Computed values

| Formula | Symmetry | Theory | Result | measured |
|---|---|---|---|---|
| Sr2CoO3Cl | P2_1/m | r2SCAN+U | ρ 4.80 g/cm^3; signed distance to the hull of all other phases (positive above) -35 meV per atom | - |
| HgAuSI | Pbcm | r2SCAN+rVV10 | ρ 7.56 g/cm^3; signed distance to the hull of all other phases (positive above) 44 meV per atom; cohesive energy per atom 2.44 eV/atom | - |
| HgZnGeS4 | I-4 | GGA-PBEsol | ρ 4.91 g/cm^3 | - |
| LaAsO3 | P21/m | GGA-PBE | ρ 6.00 g/cm^3; signed distance to the hull of all other phases (positive above) -32 meV per atom; cohesive energy per atom 5.74 eV/atom | - |
| β-disilver selenide | - | r²SCAN | ρ 8.11 g/cm^3; signed distance to the hull of all other phases (positive above) -71 meV per atom; cohesive energy per atom 2.89 eV/atom; density of states at the Fermi energy 0.02 per eV per atom | density = 8 g/cm³, cohesive energy = 2.91 eV per atom (heats of formation) |
| BaHCl | P4/nmm | r²SCAN | ρ 4.12 g/cm^3; signed distance to the hull of all other phases (positive above) -42 meV per atom; cohesive energy per atom 3.75 eV/atom | density = 4.08 g/cm³ (PbClF type, 298 K) |
| Hf2Os3P | P6_3/mmc | r²SCAN | ρ 16.83 g/cm^3; cohesive energy per atom 7.22 eV/atom; density of states at the Fermi energy 0.866 per eV per atom | - |
| CoNiGe2 | P2_1/m | r²SCAN | ρ 8.32 g/cm^3; signed distance to the hull of all other phases (positive above) 8 meV per atom; cohesive energy per atom 4.46 eV/atom; density of states at the Fermi energy 0.25 per eV per atom | - |
| Y6CoI10 | P-1 | r2SCAN+U+rVV10 | ρ 5.02 g/cm^3; signed distance to the hull of all other phases (positive above) 2 meV per atom | - |
| ZnBe2N2 | I4/mmm | r²SCAN | ρ 3.68 g/cm^3; signed distance to the hull of all other phases (positive above) 26 meV per atom; cohesive energy per atom 4.53 eV/atom | - |
| copper monoxide | I4/mmm | r²SCAN | ρ 6.35 g/cm^3; signed distance to the hull of all other phases (positive above) 121 meV per atom; cohesive energy per atom 4.02 eV/atom | CuO (C2/c): density = 6.45 g/cm³ (298 K), cohesive energy = 744.8 kJ/mol (298 K) |
| BeAlGeN3 | Cc | GGA-PBE | ρ 4.23 g/cm^3; signed distance to the hull of all other phases (positive above) 29 meV per atom; cohesive energy per atom 5.28 eV/atom | - |
| CuAu-ordered InGaSb2 | P-4m2 | r²SCAN | ρ 5.56 g/cm^3; signed distance to the hull of all other phases (positive above) 18 meV per atom; cohesive energy per atom 2.81 eV/atom; density of states at the Fermi energy 0.00 per eV per atom | - |
| RbTl2SbF6 | P1 | r2SCAN+rVV10 | ρ 6.24 g/cm^3; cohesive energy per atom 3.76 eV/atom | - |
| K2CoH7 | P6_3mc | r²SCAN | ρ 2.02 g/cm^3; signed distance to the hull of all other phases (positive above) 10 meV per atom; cohesive energy per atom 2.50 eV/atom | - |
| magnesium aluminium hydride | P2 | r2SCAN+rVV10 | ρ 1.42 g/cm^3; signed distance to the hull of all other phases (positive above) 19 meV per atom; cohesive energy per atom 2.66 eV/atom | MgAl2H8 (P-3m1): density = 1.1 g/cm³ |
| GdGaWO6 | P2_1 | r²SCAN | ρ 7.69 g/cm^3; signed distance to the hull of all other phases (positive above) 31 meV per atom; cohesive energy per atom 6.24 eV/atom | - |
| LiBiCu2F8 | I422 | r²SCAN | ρ 5.61 g/cm^3; signed distance to the hull of all other phases (positive above) 29 meV per atom; cohesive energy per atom 3.84 eV/atom | - |
| Ba2PbFeO6 | P4mm | r²SCAN | ρ 7.43 g/cm^3; signed distance to the hull of all other phases (positive above) 55 meV per atom; cohesive energy per atom 4.89 eV/atom; density of states at the Fermi energy 0.11 per eV per atom | - |
| manganese bismuth telluride | R-3m | r2SCAN+rVV10 | ρ 7.30 g/cm^3; signed distance to the hull of all other phases (positive above) 9 meV per atom; cohesive energy per atom 2.99 eV/atom | - |
| GdTiO3 | Pnma | GGA-PBE | ρ 7.06 g/cm^3; signed distance to the hull of all other phases (positive above) 19 meV per atom; cohesive energy per atom 6.86 eV/atom; density of states at the Fermi energy 0.43 per eV per atom | - |
| carbon dioxide | R-3c | r²SCAN | ρ 2.81 g/cm^3; signed distance to the hull of all other phases (positive above) 687 meV per atom; cohesive energy per atom 5.08 eV/atom | CO2 (cubic, Pa-3): density = 1.56 g/cm³ (194 K) |
| ThPdAs | P63/mmc | r²SCAN | ρ 10.58 g/cm^3; cohesive energy per atom 5.50 eV/atom; density of states at the Fermi energy 0.753 per eV per atom | - |
| NdVGe3 | P6_3/mmc | r²SCAN | ρ 7.13 g/cm^3; signed distance to the hull of all other phases (positive above) -4 meV per atom; density of states at the Fermi energy 0.15 per eV per atom | - |